Calculated properties

compound, space group, case, method, result
TiWN2, P-6m2, -, PET-OMAD-S (machine-learned potential), atomic volume 9.7 Å^3/atom
monoclinic TiHf2N3, C2/m, +3.6% uniaxial strain along [001], GGA-PBE, atomic volume 11.3 Å^3/atom
cubic TiSiO4, F-43m, at 6 GPa, MACE-MPA-0+D3(BJ) (machine-learned potential), atomic volume 19.7 Å^3/atom
Ca4SbAs, I4mm, -, r²SCAN, atomic volume 29.6 Å^3/atom
cubic Co4YLu, F-43m, no spin, WC, average DOS within approximately ±0.2 eV of the Fermi level 1.330 states/eV per atom
trigonal MoWS3Se, P3m1, -3% biaxial strain in the (0001) plane, PBE+D3(BJ), static dielectric constant ε0 12.9
orthorhombic AlAu, Cmmm, -, r2SCAN+D3(BJ), average DOS within approximately ±0.2 eV of the Fermi level 0.195 states/eV per atom; mean carrier speed at the Fermi energy 13.68 10⁵ m/s
Nb2CuCo, P4/mmm, -2% uniaxial strain along [110], GGA-PBE, net magnetization 0.00 μB/atom
Eu2GaAl3, R-3m, -2.25% biaxial strain in the (0001) plane, GGA-PBEsol, lattice constant a 5.449 angstrom; cell parameter along the c axis 13.96 angstrom; D_calc 6.309 g/cc; average nearest-neighbor distance ⟨dNN⟩ 2.895 angstrom; minimum first-shell distance around Eu 3.194 angstrom; largest Eu–ligand distance in the first coordination shell 3.550 angstrom
monoclinic ordered AlP0.8As0.2, Cm, -, GFN1-xTB (tight binding), G_VRH 36.50 GPa; Young's modulus E in the Hill approximation 93.17 GPa; Poisson's ratio from the Hill-averaged bulk and shear moduli 0.276; Vickers hardness (empirical model) 5.511 GPa; polycrystalline longitudinal elastic wave velocity vl 6.762 km s⁻¹; transverse elastic wave velocity in the polycrystal 3.759 km s⁻¹
monoclinic LuYSi2O7, C2, at 4.5 GPa, GGA-PBEsol, lowest zone-center optical phonon frequency (negative if imaginary) 97.84 cm^-1; mean electronic dielectric constant ε∞ 3.321; n∞ (orientational average) 1.822
A15 AlNb3, -, -, GGA-PBEsol, average DOS within approximately ±0.2 eV of the Fermi level 1.466 states/eV per atom